First-principles data

| compound | symmetry | case | method | remark | formation energy [eV] |
|---|---|---|---|---|---|
| Zr4HfC5 | I4/mmm, no. 139 | neutral interstitial C, vs. pure elements, 50 atoms/cell | HSE06 | doubtful: it includes the strain energy of another functional's geometry | 3.91 |